DFT results

r2SCAN+rVV10 predicts that an isolated sheet of ordered PtS₀.₅Se₁.₅ in Pm (N = 2 layers) has a theoretical smallest direct gap of 1.041 eV.